Within HSE, Y on Hf's site in monoclinic HfO2 [P21/c] (charge +1, spin 1, about C1 symmetry, nucleus: O with 2 Hf at 2.04 to 2.25 Å and 1 Y at 2.27 Å, 2.81 Å from the atom with the most spin) (remark: a lower, rearranged state exists) is found to have a principal ¹⁷O hyperfine value (smallest in size) of 2.14 MHz, a principal ¹⁷O hyperfine value (middle in size) of 9.79 MHz, a principal ¹⁷O hyperfine value (largest in size) of -106 MHz and a core-polarization part of the isotropic ¹⁷O hyperfine coupling of 34.9 MHz.
Within ωB97M-V//ωB97X-D3(BJ), the gas-phase dissociation SnF4(thf)⁻ (in loosely held pieces) → SnF3(thf)⁻ (as loosely held pieces) + F (thf: tetrahydrofuran) (remark: not checked against measurements) is found to have a dissociation energy at 0 K of 2.78 eV.
Within rev-vdW-DF2//r2SCAN+rVV10, the etch step (*Si)GeH2(OH) + HCl(g) → *SiH + GeH2Cl(OH)(g) (HCl breaking the last Ge-Si back bond) on Si(111), with one H on each top Si atom (1.15 nm² cell) (remark: r2SCAN+rVV10 missed its lab check on barriers) is found to have an activation barrier (from the adsorbed state) of 1.61 eV, a transition-state energy (relative to the separated reactants) of 1.20 eV and a reverse barrier (from the adsorbed products) of 1.74 eV.
Within r²SCAN, vacancy-compensated Ca-doped Hf₀.₅Zr₀.₅O₂ in the antipolar Pbca structure, 3.12% Ca on cation sites, 1.56% V_O on O sites (clamped to the polar phase's (111) plane at +2% biaxial strain, in its own lowest orientation, one quasi-random Zr16Hf15CaO63 cell) (remark: not checked against measurements) is found to have an energy relative to the polar Pca21 film of -0.7 meV per formula unit.
the gas-phase reaction Ga(allyl) → Ga + allyl was studied in ωB97M-V//ωB97X-D3(BJ) (remark: not checked against measurements), where its bond dissociation energy at 0 K equals 2.25 eV.
Within r²SCAN, an O atom (neighbours Ga at 1.80 Å (which has 4 O), Zn at 1.92 Å (4 O), Zn at 1.93 Å (5 O)) in amorphous ternary oxide containing gallium and zinc in a mole ratio of 2 to 1 (defect-free, quenched sample 2) (remark: not checked against measurements; a learned potential made the glass) is found to have an initial-state O 1s binding-energy shift (relative to its element's mean in the defect-free film) of -0.63 eV.
An O atom (neighbours Ga at 1.78 Å (which has 3 O), Zn at 1.96 Å (5 O), Zn at 2.03 Å (4 O); 3.0 Å from the defect) at an O vacancy (charge +1; the missing O was bonded to 1 In and 3 Ga; nearest metals Ga at 1.6 Å, Ga at 1.8 Å, Ga at 2.3 Å, In at 2.4 Å and Ga at 3.2 Å) in a-InGaZnO (In:Ga:Zn = 1:3:2) was studied in LAK on r2SCAN geometries (remark: not checked against measurements; a learned potential made the glass; this form is never the stable one in HSE06), where its isotropic ¹⁷O hyperfine coupling equals -34.3 MHz, its principal ¹⁷O hyperfine value (smallest in size) equals -16.1 MHz, its principal ¹⁷O hyperfine value (middle in size) equals -16.5 MHz and its principal ¹⁷O hyperfine value (largest in size) equals -70.2 MHz.
A Ge interstitial in zinc-blende carborundum (in the lowest form on its migration path) was studied in GGA-PBEsol (remark: not checked against measurements), where its relaxation volume (charge +4, Fermi level at the valence band top) equals 13.2 Å³ and its relaxation volume (charge +4, Fermi level at the conduction band bottom) equals 10.7 Å³.
Within LAK on r2SCAN geometries, an O atom (bonded to 4 In; 3.24 Å from the defect) at interstitial H (charge +1; as a hydroxyl; nearest metals Ga at 2.3 Å, Ga at 2.5 Å, In at 2.7 Å, In at 3.1 Å and In at 3.3 Å) in amorphous ternary oxide containing indium and gallium in a mole ratio of 2 to 1 (remark: such values missed their lab check; a learned potential made the glass; includes a lasting rearrangement of the glass) is found to have a quadrupole coupling C_Q of ¹⁷O of 1.16 MHz.
a single xenon atom on a perfect, unsupported hexagonal SiO₂ double layer was studied in transition-state theory on HSE06-D3(BJ) on r2SCAN+rVV10 geometries (remark: not checked against measurements; rough, by a factor of ten or more; no tunnelling), where its log10 of the rate of crossing the barrier through the sheet in s⁻¹ (per opening, from the gas at 1 bar, 25 °C) equals -46.4 and its log10 of the rate of crossing the barrier through the sheet in s⁻¹ (per opening, from the gas at 1 bar, 400 °C) equals -17.5.
Within PBEsol ΔSCF on r2SCAN+rVV10 geometries, a surface Zn atom (bonded to 3 O, and to O of the adsorbate; 1.5 Å below the adsorbate-free surface's top heavy atom) beside reacted H2O2 (split into HO2 (on Zn) and H (on O)) on bare amorphous InGaZnO4 (coverage 0.86 per nm²) (remark: its lab check passed, but had no case like this; one small patch, and a learned potential made the glass; its calibration, in a metal, may not carry over; other products may be lower) is found to have a core-level Zn 2p3/2 binding energy (from the vacuum level of the adsorbate-free surface, calibrated to one measured line) of 1027.14 eV.
Within LAK on r2SCAN geometries, an O atom (bonded to 2 Ga and 2 Zn; 2.86 Å from the defect) at an O vacancy holding one H (charge +1; as H on metal; the missing O was bonded to 1 Ga and 2 Zn; nearest metals Ga at 1.9 Å, Zn at 2.0 Å, Zn at 2.8 Å, Zn at 3.0 Å and Zn at 3.3 Å) in a-InGaZnO (In:Ga:Zn = 2:1:1) (remark: such values missed their lab check; a learned potential made the glass; the sign means little, as η is near 1) is found to have a quadrupole coupling C_Q of ¹⁷O of 2.11 MHz.
Within r²SCAN, a H interstitial in divanadium nitride [P3̄1m, no. 162] (most stable site, H next to 6 V and 2 N) is found to have a vibrational energy ħω of H in the fixed host (lowest of three modes) of 91 meV, a vibrational energy ħω of H in the fixed host (middle of three modes) of 91 meV and a vibrational energy ħω of H in the fixed host (highest of three modes) of 160 meV.
Within a collision-limit estimate on PBE0-D3(BJ), the gas-phase reaction Ti(C5Me5)(NEtMe)3 → Ti(C5Me5)(NEtMe)2 + NEtMe (remark: not checked against measurements) is found to have a log10 of an upper bound on the high-pressure rate constant in s⁻¹ (200 °C) of -5.0, a log10 of an upper bound on the high-pressure rate constant in s⁻¹ (300 °C) of -0.4 and a log10 of an upper bound on the high-pressure rate constant in s⁻¹ (400 °C) of 2.8.
Within r2SCAN+rVV10, polar orthorhombic (Pca21) HfO₂ with Al on 6.25% of the cation sites and compensating vacancies on 1.56% of the O sites ((001) film at -2% biaxial strain, one quasi-random Hf30Al2O63 cell, uniform polarization reversal through the tetragonal structure) is found to have a volume per cation site (at the transition state) of 32.00 Å³ and a calculated band gap (at the transition state) of 4.43 eV.
Within r2SCAN+rVV10 with PBEsol's Born charges and ε∞, rutile-type TiO₂ with 2 substitutional Sc on the Ti sublattice and 1 vacancy on the O sublattice per 8-formula-unit cell (lowest arrangement found, (001) film at 0% biaxial strain, space group Imm2, the ideal rutile cell's axes a ≤ b, single domain at 0 K and fixed strain) (remark: this method missed its lab check; undoped rutile TiO2 comes out much too soft) is found to have a mean static permittivity of 38.0, a static permittivity normal to the film of 39.3, a static permittivity along a of 37.4, a static permittivity along b of 37.4 and a static permittivity along c of 39.3.
Within scalar-relativistic ωB97M-V, a pair of neutral B and K atoms in vacuum (lowest electronic state found, head-on collision, by centre-of-mass energy) (remark: not checked against measurements) is found to have a distance of closest approach (at 1 eV) of 1.862 Å, a distance of closest approach (at 3 eV) of 1.623 Å, a distance of closest approach (at 10 eV) of 1.262 Å, a distance of closest approach (at 30 eV) of 0.991 Å, a distance of closest approach (at 100 eV) of 0.732 Å and a distance of closest approach (at 300 eV) of 0.4902 Å.
A Zn atom (neighbours O at 1.89, 2.00, 2.01 and 2.13 Å; nearest metal Zn at 2.99 Å; 3.56 Å from the defect) at interstitial H (charge +1; as a hydroxyl; nearest metals Ga at 2.3 Å, Zn at 2.5 Å, In at 2.5 Å, Ga at 2.6 Å and Zn at 2.9 Å) in a-InGaZnO (In:Ga:Zn = 2:1:2) was studied in LAK ΔSCF on r2SCAN geometries (remark: not checked against measurements; a learned potential made the glass; without the cell's charged background, about 0.2 eV higher per unit of positive charge), where its core-level Zn 2p binding-energy shift (relative to its element's mean in the defect-free film) equals 0.21 eV.
Within rev-vdW-DF2, an ordered monolayer of the phosphonic acid C6H7O3P (R-PO(OH)2 → RPO3* + H2, R = phenyl) on unmodified tungsten (110) (4.04 molecules per nm², 2 per cell) (remark: this kind of calculation missed its lab check; such tilts were far too large) is found to have a mean tilt of the tails from the surface normal of 5.5 degrees.
Mg2Ni3Si [R-3m] was studied in LAK (remark: not checked against measurements), where its product ρλ of resistivity and mean free path (constant mean free path, along a) equals 27.5 ×10⁻¹⁶ Ω m², its product ρλ of resistivity and mean free path (constant mean free path, along c) equals 8.75 ×10⁻¹⁶ Ω m² and its product ρλ of resistivity and mean free path (constant mean free path, averaged over directions) equals 16.0 ×10⁻¹⁶ Ω m².
Within GGA-PBEsol, polar orthorhombic (Pca21) ZrO₂ with Sr on 3.12% of the cation sites and compensating vacancies on 1.56% of the O sites ((111) film at -3% biaxial strain, one quasi-random Zr31SrO63 cell) (remark: not checked against measurements) is found to have a lattice constant a of 5.201 Å, a lattice constant b of 5.006 Å and a lattice constant c of 5.047 Å.
extra H atom at an interstitial site near the amorphous HfO₂/amorphous In₂O₃ interface (0.5 Å into the amorphous HfO2 from interface 2, bonded to 1 O at charge +1, bonded to 2 In at charge -1) was studied in HSE (remark: one site in one model; one charge is only metastable; its depth differs with its charge; this method missed its lab check; includes rebonding), where its mass-weighted displacement ΔQ between the charge states (+1/-1) equals 16.5 amu^½ Å.
a pair of neutral He and N atoms in vacuum (lowest electronic state found, relative to the separate atoms) was studied in scalar-relativistic r2SCAN (remark: not checked against measurements), where its interaction energy (1.2 Å apart) equals 3.597 eV, its interaction energy (1.3 Å apart) equals 3.238 eV, its interaction energy (1.4 Å apart) equals 2.317 eV, its interaction energy (1.5 Å apart) equals 1.647 eV, its interaction energy (1.6 Å apart) equals 1.163 eV and its interaction energy (1.8 Å apart) equals 0.571 eV.
Within transition-state theory with Eckart tunneling on r2SCAN-D4//ωB97X-D3(BJ), the gas-phase reaction Al(CH3CH(CH3)O)(CH3)2 + B(OH)(OSiH3)2 → Al(OB(OSiH3)2)(CH3CH(CH3)O)(CH3) + CH4 (second reactant: a molecular model of boron's hydroxyl; surface modeled: silica) (remark: not checked against measurements; overstated, as the saddle lies below the reactants) is found to have a log10 of the rate constant in cm³ molecule⁻¹ s⁻¹ (100 °C, high-pressure limit) of -14.1, a log10 of the rate constant in cm³ molecule⁻¹ s⁻¹ (200 °C, high-pressure limit) of -14.8, a log10 of the rate constant in cm³ molecule⁻¹ s⁻¹ (300 °C, high-pressure limit) of -15.2 and a log10 of the rate constant in cm³ molecule⁻¹ s⁻¹ (400 °C, high-pressure limit) of -15.4.
wurtzite AlN with Sr on 25% of the cation sites and Hf on 25% of the cation sites (stress-free, one quasi-random Al24Sr12Hf12N48 cell, single domain) was studied in r2SCAN+rVV10 (remark: this method missed its lab check), where its piezoelectric constant d33 equals 20.7 pm/V, its piezoelectric constant d31 equals -7.7 pm/V, its piezoelectric constant d15 equals -5.0 pm/V and its piezoelectric constant d33,f of a clamped film (along c) equals 10.87 pm/V.
Within r2SCAN+rVV10, the reaction N-H* + Si(nPr)(OMe)3 → N-Si(nPr)(OMe)2* + MeOH (first ligand exchange) on beta-Si₃N₄ (0001) surface, 6.0 NH₂/nm² + 6.0 NH/nm² (1.50 nm² cell) (remark: not checked against measurements) is found to have an adsorption energy before reaction (negative if bound) of -0.77 eV, a reaction energy (from the separated reactants to the separated products) of -0.03 eV, a reaction energy (from the separated reactants to the separated products, at the best site found) of -0.12 eV, a reaction energy (from the separated reactants to the adsorbed products, before desorption) of -0.53 eV and a desorption energy of the gaseous product of 0.50 eV.
Within CCSD(T)//ωB97X-D3(BJ), the metathesis reaction NbBr₅ + AlH₃ → NbHBr₄ + AlH₂Br in the gas phase (remark: not checked against measurements; its basis overbinds saddles with such heavy atoms, so the barrier is probably too low) is found to have a transition-state enthalpy at 298 K (relative to the separated reactants, singlet path, step 2 of 2) of -110.5 kJ/mol.
the gas-phase oxidative addition WCp2 + CH4 → WH(CH3)Cp2 was studied in transition-state theory with Eckart tunneling on ωB97M-V//ωB97X-D3(BJ) (remark: this method missed its lab check on rates; needs a change of spin, so may be far slower; may be far slower at low pressure; a path in another spin may be far faster; strong spin-orbit coupling is left out), where its log10 of the rate constant in cm³ molecule⁻¹ s⁻¹ (100 °C, triplet path, high-pressure limit) equals -36.8, its log10 of the rate constant in cm³ molecule⁻¹ s⁻¹ (200 °C, triplet path, high-pressure limit) equals -31.7, its log10 of the rate constant in cm³ molecule⁻¹ s⁻¹ (300 °C, triplet path, high-pressure limit) equals -28.3 and its log10 of the rate constant in cm³ molecule⁻¹ s⁻¹ (400 °C, triplet path, high-pressure limit) equals -25.8.
Within PBEsol on r2SCAN geometries, Al on N's site in ZrN [Fm-3m] (rich limits set by the pure elements or spontaneous vacancies, ignoring other compounds) (remark: not checked against measurements) is found to have a solution energy (Zr-rich, Al from bulk Al) of 4.77 eV and a solution energy (N-rich, Al from bulk Al) of 7.74 eV.
Ca on the Cu site in red copper oxide [Pn3̄m, no. 224] (with the pure elements as reservoirs) was studied in rev-vdW-DF2 with HSE06 band edges (remark: not converged with the cell's size; not checked against measurements), where its formation energy with Fermi level in mid gap equals -2.95 eV and its most stable charge with Fermi level in mid gap equals 1 e.
Within ωB97X-D3(BJ), the gas-phase protolysis WCl5 + HCOOH → W(HCOO)Cl4 + HCl is found to have a W-O distance (new bond in the first product) of 2.12 Å, a W-O Mayer bond order (new bond in the first product) of 1.19, a Hirshfeld charge on the W in the first product of 0.55 e, a H-Cl distance (new bond in the second product) of 1.28 Å and a H-Cl Mayer bond order (new bond in the second product) of 0.99.
Within r²SCAN, Al on the Sc sublattice at the Σ5 (210)[001] symmetric tilt GB of Cu3Au-type Al₃Sc (most stable site, one antisite atom per 1.12 nm²) is found to have a shortest Al-Al distance from the antisite atom of 2.61 Å, a shortest Al-Sc distance from the antisite atom of 2.88 Å and a Voronoi volume of the Al antisite atom of 17.9 Å³.